Computed values

Within rev-vdW-DF2, *CHNH2 → *CNH2 + *H over Mo(321) (remark: not checked against measurements) is found to have a reaction energy (each species adsorbed separately) of -0.78 eV.
*CH2CCHCH → *CHCHCCH + *H over Ru(10-15) was studied in RPBE//rev-vdW-DF2 (remark: not checked against measurements), where its reaction energy (each species adsorbed separately) equals -0.20 eV.